Computed values

vdW-DF3-opt2 predicts that tetragonal SbH4Br in P4/nmm, no. 129 has a theoretical band-gap energy of 3.19 eV.

DFT (LDA) gives Sb2SnTe5 in P1 a theoretical band-gap energy of 0.45 eV.

HSEsol+SOC predicts that the (11-20) surface of Zn2InSb2 in P-3m1 (4.3 Å film) has a theoretical band-gap energy of 0.00 eV.

HISS predicts that monoclinic FeCo2(001) surface in C2/m, no. 12 (15.8 Å thick layer) has a theoretical band-gap energy of 0.00 eV.

DFT-HSE06 gives rhombohedral Fe2CoNi(11-20) surface in R3m, no. 160 (3.7 Å thick layer) a theoretical band-gap energy of 0.00 eV.

DFT-HSE06 gives monoclinic ordered YSc4Al0.5Ga0.5N6 in Cm, no. 8 a theoretical band-gap energy of 1.16 eV.

DFT-HSE06 gives the (010) surface of Cu2CdSiSe3Te in Cm (12.3 Å film) a theoretical band-gap energy of 2.04 eV.

HSE06+D3(BJ) predicts that triclinic AsP3 in P-1, no. 2 has a theoretical band-gap energy of 0.42 eV.